Calculations on NbPt2 [No. 71] with GGA-PBE yield a formation enthalpy of -0.72 eV/atom. With r²SCAN, we obtain for a (11-20)-oriented NaKCl2 surface [No. 166] (10.6 Å film) (remark: doubtful: it includes the strain energy of another functional's geometry) a surface energy γ of 0.31 J/m². Calculations on AlBN2 [No. 38] with r²SCAN+rVV10 yield a V/N of 10.6 A^3/atom. Calculations on the (001) surface of Na4ZnCdS4 [I222] (5.4 Å film) with PET-MAD-S 1.6+D3(BJ) (machine-learned potential) yield a surface energy γ of 0.45 J/m². Calculations on a (110) film of AlAs (about 10 Å thick, with N for the outermost As) with AM05 yield an electron work function of 4.67 eV. With optB88-vdW, we obtain for LaIrCd [No. 189] an electronic density of states near the Fermi level (within about 0.4 eV) of 0.527 states/eV per atom. Calculations on the (0001) surface of lonsdaleite (C) [P63/mmc] (8.3 Å film, hydrogen-capped) with HSE06@PBE yield a computed smallest valence-to-conduction band gap at the same k-point of 3.231 eV. Experiment gives bulk C (diamond, Fd-3m) a smallest direct gap of 7.3 eV (298 K). With AM05, we obtain for HfTiGe2Si2 [No. 22] an electronic density of states near the Fermi level (within about 0.2 eV) of 0.345 states/eV per atom. With GGA-PBEsol, we obtain for the (001) surface of CoIr2 [C2/c] (10.8 Å film) an avg. NN distance rNN of 2.576 Å, a slab thickness between the outermost nuclei of 8.581 Å and a closest atom–atom distance of 2.559 Å. With PBE+D3(BJ), we obtain for a Sb_{Zn} center in smithsonite (zinc carbonate) (1 in 8) a total magnetization of the cell of 1 Bohr magnetons and a maximum spin magnetic moment on a single atom of 0.304 Bohr magnetons. With GGA-PBE, we obtain for an Al_{Sb}^0 center (site 2 of 2) in Al5P3Sb2 [No. 160] (40-atom cell, from the pure elements) (remark: doubtful) an E_f of 1.48 eV. Calculations on Ga3PSb2 [No. 44] with GLLB-SC yield a computed smallest valence-to-conduction band gap at the same k-point of 0.467 eV.